DFT results

When argon trapped by the oxygen vacancy in tetragonal O2 Ru1 in P42/mnm, No. 136 (Ar coordinated by 3 Ru and 9 O, vacancy formation energy included, Ar referenced to Ar gas and removed O to elemental O) is calculated with RPBE on rescaled r2SCAN geometries (remark: not checked against measurements; run without spin, though r2SCAN would give the crystal moments), the solution energy (without zero-point energy) is 6.92 eV and the solution energy (with zero-point energy from r2SCAN) is 6.97 eV. We ran PBEsol on r2SCAN geometries on an extra Au atom in organosilicate glass (SiCOH) with CH2 as a quarter of its bridges (charge +2, Fermi level at mid-gap, mean over cells' lowest sites) (remark: not checked against measurements; the glass is a bond-switching model; charge or spin leaves the guest in some cells) and found that its solution energy (against bulk Au) is 6.70 eV and its solution energy (against a free Au atom) is 2.97 eV. We ran r2SCAN on an extra Zr atom in hydrogenated amorphous silicon nitride (SiN:H) with 20% H (charge +4, Fermi level at mid-gap, mean over cells' lowest sites) (remark: not checked against measurements; the glass is a bond-switching model) and found that its solution energy (against bulk Zr) is 4.25 eV and its solution energy (against a free Zr atom) is -1.42 eV. We ran r2SCAN+rVV10 on r2SCAN geometries on interstitial Ta in amorphous Si3N4 (charge state 0, averaged over the lowest-energy site in each cell) (remark: not checked against measurements; a learned potential made the glass; the guest binds to a flaw of the glass in some cells; charge or spin leaves the guest in some cells) and found that its solution energy (against bulk Ta) is 1.38 eV and its solution energy (against a free Ta atom) is -6.92 eV. When Br trapped at a vacancy of Hf in HfN in Fm-3m (Br next to 6 N and 4 Hf, including the vacancy's formation, Br taken from Br2 gas, removed Hf referred to the pure element) is calculated with r2SCAN (remark: not checked against measurements), the solution energy (without zero-point energy) is 6.30 eV and the solution energy (with zero-point energy) is 6.33 eV. When interstitial Co in amorphous Hf2Si2O5N2 (q = +2 e, Fermi level in mid-gap, arithmetic mean over the global-minimum sites of the cells) is calculated with r2SCAN (remark: not checked against measurements; a learned potential made the glass), the solution energy (against bulk Co) is 1.30 eV and the solution energy (against a free Co atom) is -3.33 eV. When one NH3 molecule in amorphous TiSi2O6 (at one cell's lowest site, centred 2.16 Å from the nearest atom of the undisturbed glass, closest contact N to Ti 2.27 Å) is calculated with r2SCAN on r2SCAN+rVV10 geometries (remark: not checked against measurements; a learned potential made the glass; bonds of the glass change), the solution energy (from the free gas, negative if bound) is -0.78 eV. When interstitial Hf in amorphous Ti37Al27C36 (seeded in the largest open-volume sites and relaxed, site-averaged) is calculated with RPBE on r2SCAN geometries (remark: not checked against measurements; a learned potential made the glass), the solution energy (against bulk Hf) is -0.20 eV. We ran r2SCAN on Ca_{Nb} in hexagonal B2 Nb1 in P6/mmm, No. 191 (remark: not checked against measurements; the ideal crystal is unstable in this method) and found that its solution energy (against bulk Ca and bulk Nb) is 0.92 eV. We ran RPBE on r2SCAN geometries on In_{Al} in tetragonal Al3 Ru2 in I4/mmm, No. 139 (lowest-energy inequivalent site) (remark: not checked against measurements) and found that its solution energy (against bulk In and bulk Al) is 1.74 eV. When sulfur trapped by the molybdenum vacancy in orthorhombic C1 Mo2 in Pbcn, No. 60 (S in V_Mo (4 Mo, 2 C nearby), displaced host C, solution energy with vacancy formation, μ_S from S2(g), μ_Mo = elemental Mo) is calculated with RPBE on rescaled r2SCAN geometries (remark: not checked against measurements), the solution energy (without zero-point energy) is 2.29 eV and the solution energy (with zero-point energy from r2SCAN) is 2.32 eV. We ran PBEsol on r2SCAN geometries on interstitial Zn in amorphous Na2Si2O5 (charge state 0, averaged over the lowest-energy site in each cell) (remark: not checked against measurements; a learned potential made the glass) and found that its solution energy (against bulk Zn) is 1.55 eV and its solution energy (against a free Zn atom) is -0.03 eV. We ran optB86b-vdW on r2SCAN geometries on Ni_{Mo} in cubic Al1 Mo3 in Pm-3n, No. 223 (element-rich limits at μ_i = μ_i(pure element) or where a vacancy formation energy reaches zero, other compounds neglected) (remark: not checked against measurements) and found that its solution energy (Mo-rich, Ni from bulk Ni) is 1.10 eV and its solution energy (Al-rich, Ni from bulk Ni) is 0.80 eV. We ran optB86b-vdW on r2SCAN geometries on Ta_{V} in hexagonal N1 V1 in P-6m2, No. 187 (remark: not checked against measurements) and found that its solution energy (against bulk Ta and bulk V) is 0.51 eV. We ran PBEsol on r2SCAN geometries on Ru_{i} in hexagonal Nb1 Si2 in P6222, No. 180 (remark: not checked against measurements) and found that its solution energy (against bulk Ru) is 2.64 eV. When a single Co interstitial in amorphous sp² BN (q = -1 e, Fermi level in mid-gap, arithmetic mean over the global-minimum sites of the cells) is calculated with DD-PBE0 on r2SCAN geometries (remark: not checked against measurements; the glass is a bond-switching model; the guest binds to a flaw of the glass in some cells; the glass settled further in some cells), the solution energy (against a free Co atom) is -2.78 eV. When Au_{Pt} in cubic Al2 Pt1 in Fm-3m, No. 225 (element-rich limits at μ_i = μ_i(pure element) or where a vacancy formation energy reaches zero, other compounds neglected) is calculated with r2SCAN (remark: not checked against measurements), the solution energy (Pt-rich, Au from bulk Au) is 1.37 eV and the solution energy (Al-rich, Au from bulk Au) is -1.53 eV. We ran r2SCAN+rVV10 on rescaled r2SCAN geometries on F trapped at a vacancy of Nb in Nb4N3 in I4/mmm (the lowest of the inequivalent Nb sites, F next to 5 Nb and 12 N, including the vacancy's formation, F taken from HF with release of H2, removed Nb referred to the pure element) (remark: not checked against measurements) and found that its solution energy (without zero-point energy) is 1.38 eV and its solution energy (with zero-point energy from r2SCAN) is 1.30 eV. We ran r2SCAN on Ga on N's site in WN in Pm-3m (rich limits set by the pure elements or spontaneous vacancies, ignoring other compounds) (remark: not checked against measurements) and found that its solution energy (W-rich, Ga from bulk Ga) is 2.63 eV and its solution energy (N-rich, Ga from bulk Ga) is 3.59 eV. We ran r2SCAN+rVV10 on rescaled r2SCAN geometries on boron trapped by the silicon vacancy in cubic Co1 Si2 in Fm-3m, No. 225 (B with 4 Co and 3 Si neighbors, incl. vacancy formation, μ_B from B2H6 with H2 released, μ_Si from pure Si) (remark: not checked against measurements) and found that its solution energy (without zero-point energy) is 1.87 eV and its solution energy (with zero-point energy from r2SCAN) is 1.50 eV. We ran PBEsol on r2SCAN geometries on K_{Re} in hexagonal Re in P63/mmc, No. 194 (remark: not checked against measurements; may not be converged with the cell's size) and found that its solution energy (against bulk K) is 7.75 eV. When Na_{Ta} in tetragonal N3 Ta4 in I4/mmm, No. 139 (ordered-vacancy NaCl-type structure, most stable of the symmetry-inequivalent sites) is calculated with PBEsol on r2SCAN geometries (remark: not checked against measurements), the solution energy (against bulk Na and bulk Ta) is 1.16 eV. We ran r2SCAN+rVV10 on rescaled r2SCAN geometries on sulfur trapped by the silicon vacancy in cubic Co1 Si1 in P213, No. 198 (S with 7 Co and 6 Si neighbors, incl. vacancy formation, μ_S from H2S with H2 released, μ_Si from pure Si) (remark: not checked against measurements) and found that its solution energy (without zero-point energy) is 2.37 eV and its solution energy (with zero-point energy from r2SCAN) is 2.29 eV. We ran r2SCAN on Mn_{N} in hexagonal N1 Ta1 in P-62m, No. 189 (remark: not checked against measurements; may not be converged with the cell's size) and found that its solution energy (against bulk Mn and N2) is 7.41 eV.